DFT results

[r2SCAN+rVV10] pristine iridium (111) substrate, F atom (bonded to Ir of the surface; one of 3 alike) of reacted SF6 (split into F3S (on Ir) and 3 × F (on Ir)), adsorbate coverage of 0.98 per nm² (remark: other products may be lower): F–Ir bond length to the surface = 1.97 angstrom, vertical offset Δz from the highest non-H atom of the pre-adsorption surface = 2.0 angstrom